Simulation summary

| Compound | Symmetry | Case | Method | Remark | Result |
|---|---|---|---|---|---|
| rutile tin dioxide | - | $\mathrm{S_{O}}$ center | r2SCAN with HSE06 band edges | an unsure finite-size correction | ZPL energy for electron capture by the +6 charge state 1.57 eV; reorganization energy for electron capture by the q = +6 defect 1.52 eV; mean phonon energy E$_{ph}$ for capture of an electron by the +6 charge state 10 meV; lower bound on the HR factor for electron capture at charge +6 155.2; classical CC-diagram barrier to nonradiative electron trapping by a defect of charge +6 0.00 eV |
| amorphous InGaZnO$_4$ | - | O atom (of a hydroxyl; neighbours In at 2.23 Å (which has 5 O), In at 2.28 Å (6 O), In at 2.52 Å (6 O); H at 0.974 Å; 0.97 Å from the defect) at interstitial H (charge +1; as a hydroxyl; nearest metals In at 2.4 Å, In at 2.6 Å, Ga at 2.9 Å, In at 3.0 Å and Ga at 3.1 Å) | r²SCAN | not checked against measurements; a learned potential made the glass; without the cell's charged background, about 0.2 eV higher per unit of positive charge; with the core hole its sign may differ | initial-state O 1s binding energy relative to the average for oxygen in the defect-free film 0.86 eV; initial-state O 1s core-level binding energy shift relative to the same atom in the defect-free structure 1.41 eV |
| Y_S in free-standing monolayer 2H-WS$_2$ | - | - | rev-vdW-DF2 | not checked against measurements | formation energy when neutral (from hcp Y and α-S) 1.99 eV |
| Zr5Sn3P | P63/mcm | r2SCAN structure | r2SCAN + SOC | - | a-axis ρ₀λ figure of merit in the constant-mean-free-path approximation 32.9 ×10⁻¹⁶ Ω m²; (ρ₀λ)_c, constant mean free path 17.6 ×10⁻¹⁶ Ω m²; resistivity scaling figure of merit ρλ (constant-λ approximation, from orientation-averaged σ) 25.5 ×10⁻¹⁶ Ω m² |
| amorphous In-Ga-Zn oxide (In:Ga:Zn = 1:1:2) | - | O atom (bonded to 2 In and 1 Ga; to 2 In, 1 Ga and 1 Zn without the defect; 3.43 Å from the defect) at an O vacancy (charge +2; the missing O was bonded to 2 In and 2 Zn; nearest metals Zn at 2.1 Å, In at 2.1 Å, In at 2.5 Å, Zn at 2.7 Å and Zn at 3.3 Å) | r²SCAN | such values missed their lab check; a learned potential made the glass | C_Q (e²qQ/h) of ¹⁷O 2.52 MHz; quadrupole asymmetry parameter η 0.73 |
| TaNBr$_2$* → TaNBr* + Br* on the N-terminated ε-TaN(10$\bar{1}$1) surface | - | - | optB88-vdW//rev-vdW-DF2 | this method puts whole depositions too far uphill | Δ$_r$E for separately adsorbed species -0.10 eV |
| Ge(100)-(2×1) with 0.5 ML OH and 0.5 ML H, one of each per dimer, every OH on the same side of the dimer row | - | reaction O-H* + AlCl3 → O-AlCl2* + HCl (first ligand exchange), surface supercell of 1.28 nm² | RPBE//r2SCAN+rVV10 | not checked against measurements | E$_{ads}$ of the unreacted molecule (negative = bound) -1.11 eV; energy of the separated products relative to the separated reactants -0.43 eV; energy of the adsorbed products relative to the separated reactants, before desorption -0.20 eV; energy cost of desorbing the gaseous product from the surface -0.24 eV |
| O diffusion along the Σ13 (431)[-111] symmetric tilt grain boundary in bcc Mo | - | - | GGA-PBEsol | the same calculation in r2SCAN missed its lab check | activation enthalpy of diffusion in the [$\bar{1}$11] direction, including any defect formation enthalpy 0.81 eV; activation enthalpy of diffusion in the [2$\bar{5}$7] direction, including any defect formation enthalpy 1.47 eV |
| HfO$_2$:Al,Nb (6.25 and 6.25 cat%, respectively) in the monoclinic P21/c phase | - | epitaxially strained to the (001) plane of the polar phase at -2% biaxial strain, in its own lowest-energy orientation, single Hf$_{28}$Al$_2$Nb$_2$O$_{64}$ SQS | DFT-LDA | not checked against measurements | smallest pseudocubic lattice constant 4.842 Å; intermediate pseudocubic lattice constant 5.075 Å; longest pseudocubic axis 5.268 Å |
| HfO$_2$:(Gd,Ta) in the polar Pca2₁ phase, on 3.12% and 3.12% of cation sites respectively | - | fully relaxed Hf$_{30}$GdTaO$_{64}$ supercell, one special quasi-random structure | r2SCAN+rVV10 | - | Z*(Gd), mean 4.05 e; Z*(Hf), mean 5.21 e; Z*(Ta), mean 6.20 e; Z*(O), mean -2.60 e |
| W (110), bare | - | reaction Zr(NMe2)4 → Zr(NMe2)3* + NMe2* (Zr(NMe2)4 = tetrakis(dimethylamido)zirconium) at a full inhibitor layer of acetylacetone (enol) (bound by Hacac → C5H7O2* + ½ H2; 2.7 per nm²), supercell area of 1.48 nm² | r2SCAN+rVV10 | not checked against measurements; from a constrained structure, not a true saddle; the inhibitors move aside, over an unknown barrier | ΔE$_{TS}$ (vs. separated reactants) 1.39 eV; activation barrier from the adsorbed state 2.18 eV; E$_{TS}$(inhibited) − E$_{TS}$(uninhibited), each at its best site 5.11 eV |
| cubic boron nitride | - | $\mathrm{As_{i}}$ center, defect charge of +3 | r²SCAN | - | As-N bond length (3 nearest N atoms) 1.79 Å; harmonic arsenic–nitrogen stretch constant for the 3 closest nitrogen atoms 21.7 eV/Å²; interatomic distance r(As–N) to the 4th closest N atom 1.87 Å; bond-stretching force constant k between As and its 4th closest N atom 11.1 eV/Å²; nearest-neighbor As–B distance 1.99 Å; radial force constant of the shortest As–B pair 12.6 eV/Å² |
| InF3(01-12) | - | ligand transfer F* + SiCl4 → Cl* + SiFCl3, which hands Cl to a top In atom (originally bonded to 6 F), 1.17 nm² cell | ωB97M-V//r2SCAN+rVV10 | not checked against measurements | adsorption energy E$_{ads}$ prior to reaction, with negative values for exothermic adsorption -0.46 eV; ΔE (separated reactants → separated products) -0.85 eV; ΔE from separated reactants to adsorbed products, prior to desorption -1.07 eV; desorption energy of the gaseous reaction product 0.21 eV |
| amorphous indium gallium zinc oxide with an atomic ratio of In:Ga:Zn = 3:2:1 | - | O atom (bonded to 2 Ga and 2 Zn at 1.90 to 2.05 Å), defect-free, melt-quenched sample 2 | HSE06 on r2SCAN geometries | such values missed their lab check; a learned potential made the glass | C_Q (e²qQ/h) of ¹⁷O 2.61 MHz |
| InP(100)-(2×2), ending in P dimers with one H each | - | surface In atom (bonded to 4 P; 1.6 Å below the surface's top heavy atom; one of 8 alike) | r2SCAN ΔSCF on r2SCAN+rVV10 geometries | its lab check passed, but had no case like this | indium 3d5/2 core-electron binding energy shift (ΔCEBE) from the same level in the substrate 0.09 eV; In 3d5/2 initial-state shift vs. the substrate line -0.01 eV; core-hole screening contribution to the In 3d5/2 BE shift relative to the substrate signal 0.10 eV |
| otherwise hydrogen-covered (000$\bar{1}$) face of 4H-SiC | - | reaction CH3* + H* → CH2* + H2(g) (elimination from an adsorbed fragment; the group's H leaves with the other site's H) at two neighbouring top atoms (C-CH3 and C-H), simulation cell of area 0.98 nm² | r2SCAN+rVV10 | not checked against measurements | barrier height ΔE‡ 4.05 eV; reverse barrier from the adsorbed products 0.17 eV |
| a-GaZnO (Ga:Zn = 5:1) | - | Ga atom (with a share of the trapped electrons; neighbours O at 1.90, 1.95 and 2.02 Å; nearest metal Ga at 2.48 Å; 2.84 Å from the defect) at interstitial H (charge -1; as a hydroxyl; nearest metals Ga at 2.5 Å, Ga at 2.6 Å, Ga at 2.6 Å, Ga at 2.7 Å and Ga at 2.8 Å) | LAK on r2SCAN geometries | such values missed their lab check; a learned potential made the glass; metals trap two of the electrons, and in HSE06 such forms are almost never as stable as charge +1 | ⁷¹Ga quadrupolar coupling constant C_Q -36.8 MHz; quadrupole asymmetry parameter η 0.54 |
| rearranged form of bare monoclinic HfO2(001), after replacing 2.8 O per nm² by S | - | cell area 1.05 nm² | r2SCAN+rVV10 | - | mean net atomic charge (Bader) of added S with 2 Hf neighbors -1.18 e; average S–Hf bond length of added S bonded to 2 Hf 2.514 Å |
| RuH(PF$_3$)$_3$* dissociation to Ru(PF$_3$)$_3$* + H* over the Ru/Si-terminated CsCl-type RuSi(110) slab | - | - | harmonic transition-state theory on rev-vdW-DF2 | this method missed its lab check on barriers | 200 °C forward rate constant, log10(k/s⁻¹) 3.3; 300 °C forward rate constant, log10(k/s⁻¹) 5.2; 400 °C forward rate constant, log10(k/s⁻¹) 6.5; 300 °C reverse rate constant per site at unit coverages, log10(k/s⁻¹) 5.5 |
| gas-phase dissociation Ti(NEtMe)3 → Ti(NEtMe)2 + NEtMe | - | - | r2SCAN-D4//ωB97X-D3(BJ) | not checked against measurements | BDE at 0 K 3.33 eV |
| reaction cyclo[C(CH$_2$CH$_3$)(SiH$_2$)CHCHCHCH]* → cyclo[C(CH$_2$CH$_3$)(SiH)CHCHCHCH]* + H* on Si-terminated NiSi$_2$(111) | - | - | harmonic transition-state theory on r2SCAN+rVV10//rev-vdW-DF2 | the same calculation in rev-vdW-DF2 missed its lab check on barriers | 200 °C forward rate constant, log10(k/s⁻¹) 8.6; 300 °C forward rate constant, log10(k/s⁻¹) 9.4; 400 °C forward rate constant, log10(k/s⁻¹) 10.0; 300 °C reverse rate constant per site at unit coverages, log10(k/s⁻¹) 5.6 |
| gas-phase dissociation Ta(NEtMe) → Ta + NEtMe | - | - | r2SCAN-D4//ωB97X-D3(BJ) | not checked against measurements; an atom's spin-orbit lowering may be too small | BDE at 0 K 3.67 eV |
| diffusion of Cu along the Σ9 (221)[1$\bar{1}$0] symmetric tilt grain boundary of fcc Au | - | - | GGA-PBEsol | the same calculation in r2SCAN missed its lab check; may depend on the cell's width | Cu interstitial/interstitialcy migration energy, [11$\bar{4}$] direction 1.13 eV |
| gas-phase dissociative electron attachment e⁻ + APTES → Si(OEt)3 + NH2CH2CH2CH2⁻ | - | parent molecule: (3-aminopropyl)triethoxysilane | PBE0-D3(BJ)//ωB97X-D3(BJ) | not checked against measurements | thermochemical reaction threshold ΔE(0 K) 3.78 eV |
| gas-phase dissociation SiCl2(OMe2)⁺ → SiCl(OMe2) + Cl⁺ | - | - | ωB97M-V//ωB97X-D3(BJ) | not checked against measurements | D(0 K) 9.75 eV |
| capacitor at V = 0 (film: wurtzite AlN (0001), both electrodes: CoSi$_2$ (001) with Co termination) | - | t = 8 cation planes, CoSi$_2$ (C1, fluorite) strained to film, abrupt, single-domain | RPBE on r2SCAN+rVV10 geometries | the same calculation in r2SCAN+rVV10 missed its lab check; an electrode reconstructed; includes any change in the interface's bonding | n-type Schottky barrier for P away from the electrode relative to P toward it 1.30 eV |
| a-InGaO (In:Ga = 1:1) | - | In atom (bonded to 5 O; 2.87 Å from the defect) at interstitial H (charge -1; as H on metal; nearest metals Ga at 1.6 Å, Ga at 2.5 Å, Ga at 2.5 Å, In at 2.9 Å and Ga at 3.2 Å) | r²SCAN | not checked against measurements; a learned potential made the glass; usually not the lowest form at this charge; without the cell's charged background, about 0.2 eV higher per unit of positive charge; with the core hole its sign may differ | initial-state In 1s binding energy relative to the average for indium in the defect-free film -0.10 eV; initial-state In 1s core-level binding energy shift relative to the same atom in the defect-free structure 0.05 eV |
| amorphous Al2O3 with 7.2 OH per nm² | - | reaction Ru(tmm)(CO)3 → Ru(tmm)(CO)2* + CO (Ru(tmm)(CO)3 = tricarbonyl(trimethylenemethane)ruthenium) at a full inhibitor layer of acetic acid (bound by AcOH + OH* → C2H3O2* + H2O; 5.4 per nm²), 1.11 nm² cell | rev-vdW-DF2//r2SCAN+rVV10 | not checked against measurements; a surface atom is drawn up, over an unknown barrier; one patch of a glass that a learned potential made; the reference layer relaxed to a lower form; the slab has a lower form | reaction energy to the adsorbed products, relative to the separated reactants 1.94 eV; reaction energy between isolated reactants and isolated products 2.10 eV |
| zinc oxide | - | $\mathrm{Sn_{Zn}}$–$\mathrm{Cu_{Zn}}$ pair, defect charge of +1 | r²SCAN | - | Bader charge on a single Zn atom at 3.7 Å from the defect centre 1.27 e; q$_{Bader}$(Zn) averaged over 2 atoms 3.9 Å from the defect center 1.27 e; q$_{Bader}$(Zn) averaged over 2 atoms 4.0 Å from the defect center 1.27 e; q$_{Bader}$(Zn) averaged over 2 atoms 4.3 Å from the defect center 1.27 e; Bader charge on a single O atom at 4.3 Å from the defect centre -1.27 e; q$_{Bader}$(Zn) averaged over 2 atoms 4.7 Å from the defect center 1.28 e |
| gaseous 2,2,6,6-tetramethyl-3,5-heptanedione (enol) (Hthd) | - | C atom (bonded to H and 2 C), isolated-molecule calculation | HSE06 ΔSCF on r2SCAN+rVV10 geometries | - | E$_B$(C 1s) (E$_{vac}$ = 0, calibrated to one experimental line) 289.74 eV; C 1s XPS peak shift in binding energy, referenced to C with 4 bonded H neighbours in CH$_4$ vapour -1.10 eV |
| gaseous InF3(NHMe2) | - | name: (dimethylamine)trifluoroindium | r2SCAN-D4//ωB97X-D3(BJ) | not checked against measurements | first vertical ionization energy 10.89 eV; ionization energy (adiabatic, cation in loosely held pieces) 8.96 eV; adiabatic EA 1.32 eV; VDE of the anion 2.49 eV |
| polycrystalline C11b WSi2 interconnect line with a 2 nm nonconducting liner | - | depth-to-width ratio 2, at 295 K, specularity p = 0, grain length equal to conductor width | PBEsol + SOC + a Boltzmann-Landauer line model | not checked against measurements; some of the line model's inputs missed their lab checks; the grain boundaries' resistance may depend on the cell; the grain boundaries' resistance may not be converged; another form of a grain boundary would change it | resistance per length, 10 nm wide trench 32400 Ω/μm; resistance per length, 15 nm wide trench 6430 Ω/μm; resistance per length, 20 nm wide trench 2310 Ω/μm; resistance per length, 50 nm wide trench 125 Ω/μm |